When rhombohedral Al₇Bi₃As₂Sb₂ [R3m, rhombohedral] is calculated with PET-MAD-S 1.6 (machine-learned potential), the volume is 28.7 Å^3/atom.
When orthorhombic Cs-Au-Bi compound Cs₂AuBi [Cmcm, orthorhombic] is calculated with PET-OMat-S (machine-learned potential), the volume is 46.5 Å^3/atom.
When orthorhombic osmium(IV) chloride [Cmmm, orthorhombic] (under biaxial strain of +1% in the (001) plane) is calculated with PET-OMat-S+D3(BJ) (machine-learned potential), the volume is 23.8 Å^3/atom.
We ran r2SCAN on monoclinic ordered Ta₀.₅Nb₀.₅C [C2/m, monoclinic] (atomic ordering with R3̄m symmetry) and found that its volume is 11.2 Å^3/atom.
We ran EAM (force field) on orthorhombic Ti-Mo compound TiMo₇ [Cmmm, orthorhombic] (under biaxial strain of -3% in the (100) plane) and found that its volume is 15.3 Å^3/atom.
We ran r2SCAN on La6As2SbBi3 [C2/m] and found that its volume is 34.1 Å^3/atom.
We ran PBEsol on trigonal BaIrPtS₆ (barium iridium platinum sulfide) [P312, trigonal] and found that its volume is 24.7 Å^3/atom.
We ran mBEEF on tetragonal Y-Co-Al compound YCo₂Al₂ [I4/mmm, tetragonal] and found that its volume is 15.7 Å^3/atom.